compound & functional & log10 of the holes per cm³ & log10 of the compensating charge per cm³ & supersaturation [eV] \\
\hline
Al-doped 4H-SiC (10^18.4 cm⁻³) grown at 1650 °C with an anion share of 1 & HSE06 defect energies in mass action & 17.34 & 12.8 & -0.837 \\